- gaseous NbBr3⁻, quartet, anion of: niobium tribromide: PBE0-D3(BJ)//ωB97X-D3(BJ) (remark: the doublet is spin-contaminated, so the true gap may differ much) electronic energy of the doublet relative to the quartet 0.58 eV
- reaction CH3C(CH2)C(CH3)CH3* → dmbd* + H* on Ru/Si-terminated CsCl-type RuSi(110), dmbd: 2,3-dimethylbutadiene: RPBE//rev-vdW-DF2 activation energy from the adsorbed reactant 0.65 eV
- RuAl (space group Pm-3m), nickel replacing aluminum (Ni_{Al}): optB86b-vdW on r2SCAN geometries (remark: not checked against measurements) defect formation energy of dissolved Ni, chemical potentials fixed by bulk Ni and bulk Al 1.81 eV
- B substituting for one Ru atom at a depth of 2.3 Å in Ru(10-11): rev-vdW-DF2 (remark: this method missed its lab check on pure metals; a host atom moved far off its site) B-on-Ru defect formation energy E_f (chemical potentials: gas-phase BH3 − 3/2 H2 for B, elemental solid for Ru) 0.69 eV, E_seg (vs. equivalent site 4.4 Å deep, negative when this site is preferred) -0.18 eV
- hydroxylated α-cristobalite SiO2(101) (single silanols, 4.9 OH/nm²), C atom (in C4H11HfO3; bonded to 2 H, O and C; one of 2 alike) of the adsorbed product of the step O-Hf(OEt)3* + H2O → O-Hf(OH)(OEt)2* + EtOH (earlier: Hf(OEt)4 monomer binds at O-H and loses OEt as EtOH), surface coverage 0.61 nm⁻²: HSE06 ΔSCF on r2SCAN+rVV10 geometries (remark: its lab check passed, but had no case like this; the product may have lower forms) C 1s core-level binding energy (CLBE, from the surface's pre-adsorption vacuum level, aligned to one measured peak) 291.81 eV
- the gas-phase reaction Al(OiPr)3 → AlH(OiPr)2 + Me2CO: transition-state theory on CCSD(T)//PBE0-D3(BJ) (remark: not checked against measurements; the saddle lies below the separated products) log10[k∞(200 °C)/s⁻¹] -2.8, log10[k∞(300 °C)/s⁻¹] 0.3, log10[k∞(400 °C)/s⁻¹] 2.5
- the 180° domain wall on (21-30) in wurtzite GaN, an IDB* with a kink every 2½ cells, whose step moves those kinks, at +4% biaxial strain across the polar axis: HSE06 on r2SCAN+rVV10 geometries (remark: not checked against measurements; small changes of the gap are unreliable) calculated band gap (of a single domain, on the supercell's k-mesh) 2.65 eV, calculated band gap (with the walls, on the supercell's k-mesh) 2.63 eV, E_VBM − E_VBM(single domain) 0.03 eV, CBM relative to the single-domain CBM 0.00 eV
- bare NiAl(110), C atom (in C4F4; bonded to F and C, and to Ni and Al of the surface) of reacted hexafluorobutadiene (split into 2 × F (on Al) and C4F4 (on Al and Ni)), coverage 1.08 per nm²: PBEsol ΔSCF on r2SCAN+rVV10 geometries (remark: not checked against measurements; other products may be lower) C 1s core-electron binding energy shift (ΔCEBE) from C attached to 2 F and another C in an isolated C4F6 molecule, with the adsorbate-free slab's work function added -5.49 eV
- first transition state in the aqueous cleavage of the Ge-O bond of GeH3-OH by H3PO4, 3 further explicit waters, etchant at 1 mol/L, associative path; at this point: Ge-O forms and 2 H transfers: ωB97M-V/SMD//B3LYP-D4 Ge-O Wiberg bond order (bond to the leaving group) 0.58, charge of the central Ge in Knizia's intrinsic atomic orbital scheme 0.81 e, q_IAO(leaving O) -0.74 e, bond order (Wiberg) of the nascent Ge–O bond 0.08
- 2,2,6,6-tetramethyl-3,5-heptanedione (enol) adsorbed on bare Cu2O(111), adsorbed without dissociation, 0.81/nm²: r2SCAN+rVV10 (remark: at best metastable, as a reacted form is lower in r2SCAN+rVV10) energy cost of deforming the surface to its adsorbed geometry 0.44 eV, deformation energy of the adsorbate 0.12 eV, interaction energy (E_int) of the distorted fragments, adsorbate and surface -2.14 eV, change in nonlocal dispersion energy on adsorption -0.76 eV
- clean W(110), Mo(C6H6)2 adsorbed on a full inhibitor layer of aniline (bound by aniline → C6H6N* + ½ H2; 2.0 per nm²), 1.48 nm² supercell: r2SCAN+rVV10 nearest-neighbour distance from the molecule's H to surface W 2.48 Å, elevation of the precursor's Mo above the highest non-hydrogen atom of the undisturbed layer 3.0 Å, Bader net charge of the adsorbate -0.01 e
- SiCl4 adsorbed on the Si-terminated Mo5Si3(110) surface: RPBE//rev-vdW-DF2 (remark: the same calculation in rev-vdW-DF2 missed its lab check) E_ad (negative = bound) 0.22 eV, E_f [HCl(g)/SiH4(g)/H2(g) reference] -2.53 eV
- the gas-phase reaction W(CO)5(NMe3) → W(CO)5 + NMe3: a collision-limit estimate on ωB97M(2)//PBE0-D3(BJ) (remark: not checked against measurements) upper-bound log10 k(p→∞) at 200 °C, with k in s⁻¹ 1.7, upper-bound log10 k(p→∞) at 300 °C, with k in s⁻¹ 4.8, upper-bound log10 k(p→∞) at 400 °C, with k in s⁻¹ 7.0
- a regular Al-O bond near the interface of Al2O3 on Al0.25Ga0.75N(0001), 1.6 Å into the amorphous Al2O3 from interface 1, the Ga face, (0001), of Al0.25Ga0.75N against Al2O3, total charge 0, reaction: among the atoms of Al-O + HF, a step that breaks O-Al, Al-F, O-H and Al-F and forms O-H, O-Al, Al-F and Al-F: r2SCAN (remark: one path at one site in one model; a more direct path may be much lower; not checked against measurements) TS energy referenced to the separated reactants, neutral site and gas-phase HF 1.40 eV
- C at the coincidence interface of Ir(111) with two sheets of graphene, one solute atom per 0.83 nm², matched at 13:16 surface cells, rotated by 13.9°, graphene strained by -0.5% and -0.5%: rev-vdW-DF2 (remark: not checked against measurements; an idealized interface, with no sites tried inside the graphene) E_seg at the most stable segregation site, relative to an interstitial site in bulk Ir (negative if bound) -2.02 eV
- missing oxygen atom in amorphous In-Ga oxide with an In-to-Ga atomic ratio of 1:1: HISS (remark: a learned potential made the glass; not checked against measurements) σ[ε(+2/0)] over samples, each charge at its lowest-energy site 0.18 eV
- polar Pca2₁ HfO2 with cation-site Al and anion-site F fractions of 6.25% and 3.12% respectively, unstressed, one Hf30Al2O62F2 SQS, +P to −P along the lowest unconstrained path located, 32 f.u. switched: HSE06 on r2SCAN+rVV10 geometries calculated band gap (at the transition state) 6.21 eV
- amorphous Ta2O5, reaction Ta-O + NH3 → Ta-NH2 + H-O of one molecule with one Ta-O bond, at one 2.07 Å bond picked as typical, with the attacked Ta bonded to 6 O, and the leaving O to 3 Ta at angles of 106° and 106° to the bond: transition-state theory on r2SCAN+rVV10 (remark: not checked against measurements; a learned potential made the glass; other bonds change too; the search is unsure in glasses with a metal; includes the molecule's move from another atom, where it may react more easily; rough, as the saddle's unstable mode wasn't resolved; the attacked bond doesn't fully break; a higher saddle may lie on the way; no tunnelling or back reaction) intrinsic rate constant at 400 °C with the molecule in place at the bond (log10 of the value in s⁻¹) 3.8, intrinsic rate constant at 900 °C with the molecule in place at the bond (log10 of the value in s⁻¹) 7.8
- monoclinic ZrO2 (space group P21/c), F on O's site next to a vacancy of O, charge 0, spin 1/2, on the O site with 4 Zr at a mean 2.21 Å and the O site with 3 Zr at a mean 2.09 Å, about C1 symmetry, nucleus: Zr with 7 O at 2.04 to 2.29 Å, 5.81 Å from the atom with the most spin: PBEsol on HSE06 geometries (remark: not checked against measurements) e²qQ/h (⁹¹Zr) -23.3 MHz
- amorphous In-Ga-Zn-O (In:Ga:Zn = 1:3:6), H atom (of a hydroxyl; nearest O at 1.002 and 1.73 Å; its O has Zn at 2.03 Å (which has 4 O), Zn at 2.11 Å (5 O), In at 2.28 Å (5 O)) at interstitial H (charge +1; as a hydroxyl; nearest metals Zn at 2.4 Å, Zn at 2.5 Å, Zn at 2.7 Å, Ga at 2.9 Å and In at 2.9 Å): r2SCAN (remark: such values missed their lab check, which had only other elements; a learned potential made the glass) ²H QCC (C_Q) 0.193 MHz, η_Q 0.04
- NaZnSb (space group P4/nmm), r2SCAN-optimized geometry: r2SCAN + Boltzmann transport with a constant mean free path (remark: this method missed its lab check; it has a gap, or nearly one, in some functional, so may be no metal; so anisotropic that a polycrystal's value can lie far from the mean) weak-field ordinary Hall coefficient at 295 K with the magnetic field along the a axis 319 ×10⁻¹⁰ m³/C, ordinary Hall coefficient R_0 in the low-field limit (T = 295 K, H ∥ c, negative for electrons) -47.7 ×10⁻¹⁰ m³/C, ordinary ⟨R_H⟩ (295 K, B → 0, orientation average) 197 ×10⁻¹⁰ m³/C
- gaseous SeEtF, name: ethylfluoroselenium: r2SCAN-D4//ωB97X-D3(BJ) (remark: not checked against measurements) vertical ionisation energy (VIE) 8.76 eV, adiabatic ionization potential 8.67 eV, AEA 1.04 eV, anion VDE 2.40 eV
- a free-standing (001) film of 2 cation layers cut from non-polar orthorhombic (Pbcn) HfO2, indexed on a 4.9 × 5.7 × 5.2 Å cell, bare: r2SCAN+rVV10 (remark: not checked against measurements; the film left that phase as it relaxed, and what it became depends on the search) cation Bader charge averaged over cation layer 1 on both sides (layer 1 = outermost) 2.59 e
- oxygen vacancy near the a-SiO2/a-InGaZnO4 interface (model 2), 5.4 Å into the amorphous SiO2 from interface 1, total charge 0, reaction: Si-Si + HCl → Si-Cl + H-Si: HISS + transition-state theory with a kT/h prefactor (remark: one path at one site in one model; may include a change elsewhere in the stack; not checked against measurements) log10 of the forward rate constant (s⁻¹) from the ZPE-corrected barrier at 125 °C -10.1, log10 of the forward rate constant (s⁻¹) from the ZPE-corrected barrier at 400 °C -0.5, log10(k_rev/s⁻¹) with zero-point energy correction at 125 °C -5.8, log10(k_rev/s⁻¹) with zero-point energy correction at 400 °C 2.1